Simulation summary

We ran DD-PBE0 on HSE06 geometries on Cd at the Hf position in m-HfO2 (charge -1, spin 1/2, about C1 symmetry, nucleus: Cd with 7 O at 2.15 to 2.46 Å, part of the defect, 2.46 Å from the atom with the most spin) (remark: this charge is never the stable one; the isotropic part lacks core polarization) and found that its ¹¹¹Cd isotropic hyperfine coupling constant is 140 MHz and its axial part (A∥ − a_iso)/2 of the cadmium-111 hyperfine interaction is -12.5 MHz.
When a Cd–vacancy defect pair (Cd_Ga–V_N) in wurtzite GaN (charge +1, spin 1/2, about Cs symmetry, nucleus: Cd with 3 N at 2.17 to 2.18 Å, part of the defect and with the most spin) is calculated with DD-PBE0 on HSE06 geometries (remark: this charge is never the stable one; the isotropic part lacks core polarization), the ¹¹¹Cd isotropic hyperfine coupling constant is -379 MHz and the axial part (A∥ − a_iso)/2 of the cadmium-111 hyperfine interaction is -55.4 MHz.
We ran PBEsol on HSE06 geometries on Cd on In's site in bixbyite In2O3 [Ia-3] (charge 0, spin 1/2, on the In site with 6 O at a mean 2.19 Å, about C2 symmetry, nucleus: Cd with 6 O at 2.14 to 2.35 Å, part of the defect, 2.14 Å from the atom with the most spin) (remark: the isotropic part lacks core polarization) and found that its ¹¹¹Cd isotropic hyperfine coupling constant is 274 MHz and its axial part (A∥ − a_iso)/2 of the cadmium-111 hyperfine interaction is 49.3 MHz.